Simulation summary

| formula | symmetry | method | result |
|---|---|---|---|
| ScVPd6 | P4/mmm | DFT (r2SCAN) | n(Sc 3d) per atom summed over filled states 1.7; occupied Sc 3d band center relative to the Fermi level -2.73 eV; n(V 3d) per atom summed over filled states 3.6; occupied V 3d band center relative to the Fermi level -2.01 eV; n(Pd 4d) per atom summed over filled states 9.3; occupied Pd 4d band center relative to the Fermi level -2.96 eV |
| Tl2MgF8 | #12 | DFT (r2SCAN) | n(Tl 6s) per atom summed over filled states 0.6; thallium 6s band centre (filled states only, valence band top at zero) -4.63 eV; n(Tl 6p) per atom summed over filled states 0.5; thallium 6p band centre (filled states only, valence band top at zero) -2.51 eV; n(F 2p) per atom summed over filled states 5.6; fluorine 2p band centre (filled states only, valence band top at zero) -1.46 eV |
| RbZn3(CO3)4 | #155 | DFT (r2SCAN) | n(O 2p) per atom summed over filled states 4.8; occupied O 2p band center relative to the Fermi level -3.51 eV |
| CuPd2Te6 | #162 | r²SCAN+rVV10 | n(Cu 3d) per atom summed over filled states 9.7; occupied Cu 3d band center relative to the Fermi level -3.29 eV; n(Pd 4d) per atom summed over filled states 9.1; occupied Pd 4d band center relative to the Fermi level -3.81 eV; n(Te 5s) per atom summed over filled states 1.9; occupied Te 5s band center relative to the Fermi level -11.61 eV |
| Ca3Ga4Si2 | #12 | DFT (r2SCAN) | n(Ga 4s) per atom summed over filled states 1.2; occupied Ga 4s band center relative to the Fermi level -6.77 eV; n(Ga 4p) per atom summed over filled states 2.6; occupied Ga 4p band center relative to the Fermi level -3.11 eV; n(Si 3p) per atom summed over filled states 3.2; occupied Si 3p band center relative to the Fermi level -3.39 eV |
| CaNi2Fe(PO4)3 | #74 | r²SCAN+U | n(Ni 3d) per atom summed over filled states 8.2; nickel 3d band centre (filled states only, valence band top at zero) -2.42 eV; n(Fe 3d) per atom summed over filled states 5.6; iron 3d band centre (filled states only, valence band top at zero) -6.01 eV; n(P 3p) per atom summed over filled states 1.0; phosphorus 3p band centre (filled states only, valence band top at zero) -5.55 eV |
| TiCo3Zn2 | #65 | DFT (r2SCAN) | n(Ti 3d) per atom summed over filled states 3.0; occupied Ti 3d band center relative to the Fermi level -2.12 eV; n(Co 3d) per atom summed over filled states 8.0; occupied Co 3d band center relative to the Fermi level -1.91 eV; n(Zn 3d) per atom summed over filled states 9.9; occupied Zn 3d band center relative to the Fermi level -7.16 eV |
| LaCoN | #131 | DFT (r2SCAN) | n(N 2p) per atom summed over filled states 4.1; occupied N 2p band center relative to the Fermi level -4.32 eV |
| C10H8F2O2 | #2 | r²SCAN+rVV10 | n(F 2p) per atom summed over filled states 5.3; fluorine 2p band centre (filled states only, valence band top at zero) -5.25 eV |
| K3Cu2NiF9 | #5 | r²SCAN+U | n(F 2p) per atom summed over filled states 5.8; fluorine 2p band centre (filled states only, valence band top at zero) -3.14 eV |
| Rh2Pt6Sn | #136 | DFT (r2SCAN) | n(Rh 4d) per atom summed over filled states 8.3; occupied Rh 4d band center relative to the Fermi level -2.46 eV; n(Pt 5d) per atom summed over filled states 8.9; occupied Pt 5d band center relative to the Fermi level -3.48 eV; n(Sn 5s) per atom summed over filled states 1.3; occupied Sn 5s band center relative to the Fermi level -9.06 eV |
| SrYAgSe3 | P21/m | r²SCAN+rVV10 | n(Ag 4d) per atom summed over filled states 9.8; silver 4d band centre (filled states only, valence band top at zero) -4.06 eV; n(Y 4d) per atom summed over filled states 1.8; n(Se 4p) per atom summed over filled states 5.0; selenium 4p band centre (filled states only, valence band top at zero) -2.38 eV |
| La3CoGe | #11 | DFT (r2SCAN) | n(Ge 4s) per atom summed over filled states 1.4; occupied Ge 4s band center relative to the Fermi level -8.20 eV; n(Ge 4p) per atom summed over filled states 2.9; occupied Ge 4p band center relative to the Fermi level -2.08 eV |
| C16H12BClN2 | #4 | r²SCAN+rVV10 | n(N 2p) per atom summed over filled states 3.8; nitrogen 2p band centre (filled states only, valence band top at zero) -6.47 eV; n(Cl 3p) per atom summed over filled states 5.1; chlorine 3p band centre (filled states only, valence band top at zero) -4.90 eV |
| YHf3Ru4 | #166 | DFT (r2SCAN) | n(Y 4d) per atom summed over filled states 2.2; occupied Y 4d band center relative to the Fermi level -2.47 eV; n(Hf 5d) per atom summed over filled states 2.8; occupied Hf 5d band center relative to the Fermi level -2.62 eV; n(Ru 4d) per atom summed over filled states 7.4; occupied Ru 4d band center relative to the Fermi level -2.32 eV |
| Rb2NaTlBr4 | P2/m | r²SCAN+rVV10 | n(Rb 4p) per atom summed over filled states 6.0; rubidium 4p band centre (filled states only, valence band top at zero) -9.76 eV; n(Tl 6s) per atom summed over filled states 2.0; thallium 6s band centre (filled states only, valence band top at zero) -3.28 eV; n(Tl 6p) per atom summed over filled states 0.9; n(Br 4p) per atom summed over filled states 5.7 |
| Ba4Ag2Au5 | #10 | DFT (r2SCAN) | n(Ba 5p) per atom summed over filled states 6.0; occupied Ba 5p band center relative to the Fermi level -14.16 eV; n(Ag 4d) per atom summed over filled states 9.9; occupied Ag 4d band center relative to the Fermi level -4.92 eV; n(Au 5d) per atom summed over filled states 9.8; occupied Au 5d band center relative to the Fermi level -4.42 eV |
| Na2Sn5Br12 | C2/m | r²SCAN+rVV10 | n(Sn 5s) per atom summed over filled states 1.9; tin 5s band centre (filled states only, valence band top at zero) -5.28 eV; n(Sn 5p) per atom summed over filled states 1.5; n(Br 4p) per atom summed over filled states 5.4; bromine 4p band centre (filled states only, valence band top at zero) -2.45 eV |
| Pd3Pt4Zn2 | #12 | DFT (r2SCAN) | n(Pd 4d) per atom summed over filled states 9.4; occupied Pd 4d band center relative to the Fermi level -2.89 eV; n(Pt 5d) per atom summed over filled states 9.0; occupied Pt 5d band center relative to the Fermi level -3.19 eV; n(Zn 3d) per atom summed over filled states 10; occupied Zn 3d band center relative to the Fermi level -7.29 eV |
| PbIn2Cl4 | #55 | r²SCAN+rVV10 | n(Cl 3p) per atom summed over filled states 5.4; chlorine 3p band centre (filled states only, valence band top at zero) -3.02 eV |
| SrY2Ag2 | P4/mbm | DFT (r2SCAN) | n(Y 4d) per atom summed over filled states 2.1; occupied Y 4d band center relative to the Fermi level -1.47 eV; n(Ag 4d) per atom summed over filled states 9.8; occupied Ag 4d band center relative to the Fermi level -5.24 eV |
| Rh4Sn3Sb | #6 | DFT (r2SCAN) | n(Sb 5s) per atom summed over filled states 1.5; occupied Sb 5s band center relative to the Fermi level -10.04 eV; n(Sb 5p) per atom summed over filled states 3.1; occupied Sb 5p band center relative to the Fermi level -3.94 eV |
| TiCoIrZn | F-43m | DFT (r2SCAN) | n(Zn 3d) per atom summed over filled states 9.9; occupied Zn 3d band center relative to the Fermi level -7.09 eV |
| SrTi2As2O | P4/mmm | DFT (r2SCAN) | n(Ti 3d) per atom summed over filled states 2.7; occupied Ti 3d band center relative to the Fermi level -2.87 eV; n(As 4s) per atom summed over filled states 1.7; occupied As 4s band center relative to the Fermi level -11.09 eV; n(As 4p) per atom summed over filled states 4.3; occupied As 4p band center relative to the Fermi level -2.98 eV |